Computed values

compound, space group, case, functional, cleavage energy [J/m2]
α-SnO, P4/nmm, "sheet, 3 layers", r2SCAN+rVV10, 0.52
trigonal SSeSi, P3m1, "2D form, 2-layer stack", PBE+D3(BJ), 0.40
monoclinic ordered BiSbSe1.5Te1.5, Cm, "2D form, 2-layer stack", r2SCAN+D3(BJ)-ATM, 0.26
monoclinic ordered Zr0.5Ti0.5Te2, P2/m, "2D form, 3-layer stack", DFT (LDA), 0.33
VTaTe4, P2/m, "sheet, 1 layer", PBE+D3(BJ), 0.61
trigonal ordered InSe0.5S0.5, P3m1, "2D form, 3-layer stack", PET-OMat-S+D3(BJ) (machine-learned potential), 0.31
CdI2-type magnesium iodide, -, "2D form, 4-layer stack", DFT (LDA), 0.12
monoclinic S2Se2SnZr, P2/m, "2D form, 2-layer stack", PBE+D3(BJ), 0.39